First-principles data

formula	space group	functional	result
Ag3Ga11	Cm	DFT (r2SCAN)	average Bader charge of Ag -0.28 e; average Bader charge of Ga 0.08 e
Ge1 N1 Sc4 Sn1	Cmcm, No. 63	DFT (r2SCAN)	average Bader charge of Sc 1.54 e; average Bader charge of Sn -2.07 e; average Bader charge of Ge -2.12 e; average Bader charge of N -1.99 e
Ca2 O8 Rh3 Sr1	R3m, No. 160	DFT (r2SCAN)	average Bader charge of Sr 1.59 e; average Bader charge of Ca 1.56 e; average Bader charge of Rh 1.40 e; average Bader charge of O -1.11 e
Br1 Cs1 F1 H1	Pm, No. 6	r2SCAN+rVV10	average Bader charge of Cs 0.88 e; average Bader charge of H 0.67 e; average Bader charge of Br -0.75 e; average Bader charge of F -0.80 e
Ni1 Pd1 Zn4	C2/m, No. 12	DFT (r2SCAN)	average Bader charge of Ni -0.25 e; average Bader charge of Pd -0.65 e; average Bader charge of Zn 0.23 e
Ag1 Cd2 F8 Tl1	Pmmm, No. 47	DFT (r2SCAN)	average Bader charge of Tl 1.95 e; average Bader charge of Ag 0.84 e; average Bader charge of Cd 1.54 e; average Bader charge of F -0.73 e
La1 Mg2 Zn1	Cmcm, No. 63	DFT (r2SCAN)	average Bader charge of La 1.06 e; average Bader charge of Mg 0.84 e; average Bader charge of Zn -2.75 e
BaNi2As4	I4/mmm	DFT (r2SCAN)	average Bader charge of Ba 1.42 e; average Bader charge of Ni -0.02 e; average Bader charge of As -0.34 e
Sr2Pt4Sn3Sb	P-4m2	DFT (r2SCAN)	average Bader charge of Sr 1.46 e; average Bader charge of Pt -1.21 e; average Bader charge of Sn 0.55 e; average Bader charge of Sb 0.28 e
La2MoO5	P4/m	r2SCAN+U	average Bader charge of La 2.17 e; average Bader charge of Mo 2.13 e; average Bader charge of O -1.29 e
Al6 Ga2 Mn1	P-62m, No. 189	DFT (r2SCAN)	average Bader charge of Mn -1.49 e; average Bader charge of Ga -1.56 e; average Bader charge of Al 0.77 e
C<sub>8</sub>H<sub>24</sub>N<sub>2</sub>O<sub>4</sub>S	P4<sub>2</sub>/nmc, No. 137	r2SCAN+rVV10	average Bader charge of C 0.20 e; average Bader charge of H 0.09 e; average Bader charge of O -1.45 e; average Bader charge of N -1.04 e; average Bader charge of S 4.03 e
Ni1 O6 Rh1 Sr2	I4/m, No. 87	r2SCAN+U	average Bader charge of Sr 1.64 e; average Bader charge of Ni 1.41 e; average Bader charge of Rh 1.96 e; average Bader charge of O -1.11 e
Ag2 Ba1 Ca1 P2	P-3m1, No. 164	DFT (r2SCAN)	average Bader charge of Ba 1.34 e; average Bader charge of Ca 1.46 e; average Bader charge of Ag -0.18 e; average Bader charge of P -1.22 e
Co1 Os1 P2 Rb1	I-4m2, No. 119	DFT (r2SCAN)	average Bader charge of Rb 0.78 e; average Bader charge of Co 0.23 e; average Bader charge of Os -0.15 e; average Bader charge of P -0.43 e
Ni5GeSb	P4/mmm	DFT (r2SCAN)	average Bader charge of Ni -0.08 e; average Bader charge of Ge 0.18 e; average Bader charge of Sb 0.22 e
Cr1 Rh6 Sc1	P4/mmm, No. 123	DFT (r2SCAN)	average Bader charge of Sc 1.60 e; average Bader charge of Cr 1.05 e; average Bader charge of Rh -0.44 e
Pd8GeSb2	Immm	DFT (r2SCAN)	average Bader charge of Pd -0.21 e; average Bader charge of Ge 0.50 e; average Bader charge of Sb 0.60 e
Ag3 Pt1 Sr3	C2/m, No. 12	DFT (r2SCAN)	average Bader charge of Sr 1.35 e; average Bader charge of Pt -1.33 e; average Bader charge of Ag -0.91 e
C<sub>7</sub>H<sub>8</sub>Br<sub>2</sub>Pd	Pnma, No. 62	r2SCAN+rVV10	average Bader charge of Pd 0.57 e; average Bader charge of C -0.05 e; average Bader charge of H 0.10 e; average Bader charge of Br -0.49 e
C<sub>6</sub>H<sub>12</sub>Cl<sub>4</sub>Hg<sub>2</sub>N<sub>4</sub>	Fddd, No. 70	r2SCAN+rVV10	average Bader charge of Hg 0.90 e; average Bader charge of C 0.60 e; average Bader charge of N -1.05 e; average Bader charge of H 0.07 e; average Bader charge of Cl -0.52 e
Fe1 Ni1 Sn1 Ti1	F-43m, No. 216	DFT (r2SCAN)	average Bader charge of Ti 1.29 e; average Bader charge of Fe -0.45 e; average Bader charge of Ni -0.70 e; average Bader charge of Sn -0.14 e
Hf2 Se3	C2/c, No. 15	DFT (r2SCAN)	average Bader charge of Hf 1.86 e; average Bader charge of Se -1.24 e
rocksaline MgMoN<sub>2</sub>	-	DFT (r2SCAN)	average Bader charge of Mg 1.72 e; average Bader charge of Mo 1.71 e; average Bader charge of N -1.72 e
Pd4 Pt4 Sn1	I4/mmm, No. 139	DFT (r2SCAN)	average Bader charge of Pd -0.04 e; average Bader charge of Pt -0.23 e; average Bader charge of Sn 1.10 e
Rh3IrIn4	P4/mmm	DFT (r2SCAN)	average Bader charge of Rh -0.68 e; average Bader charge of Ir -0.93 e; average Bader charge of In 0.75 e
NiVF6	P-1	r2SCAN+U	average Bader charge of Ni 1.56 e; average Bader charge of V 2.46 e; average Bader charge of F -0.67 e
C6H5AgN2O2S	P2_1/c	r2SCAN+rVV10	average Bader charge of Ag 0.58 e; average Bader charge of C 0.62 e; average Bader charge of O -1.26 e; average Bader charge of N -1.28 e; average Bader charge of H 0.13 e; average Bader charge of S 0.11 e
In2 Mg1 Rh3	P4/mmm, No. 123	DFT (r2SCAN)	average Bader charge of Mg 1.59 e; average Bader charge of Rh -0.97 e; average Bader charge of In 0.66 e
Br8 Ge1 Mn3	R-3m, No. 166	r2SCAN+U+rVV10	average Bader charge of Mn 1.35 e; average Bader charge of Ge 1.00 e; average Bader charge of Br -0.63 e
Al4 La3 Ni4	I-43m, No. 217	DFT (r2SCAN)	average Bader charge of La 1.22 e; average Bader charge of Ni -1.64 e; average Bader charge of Al 0.72 e
Al1 In1 Pd6	P4/mmm, No. 123	DFT (r2SCAN)	average Bader charge of Pd -0.44 e; average Bader charge of In 0.84 e; average Bader charge of Al 1.77 e